First-principles data

* FeMg<sub>2</sub>MoO<sub>6</sub> in P1, triclinic: r2SCAN+U shear modulus 60.3 GPa, Young's modulus 158 GPa, Poisson ratio 0.31, density 4.62 g/cm³, hydrostatic bulk modulus 139 GPa, universal anisotropy index 0.62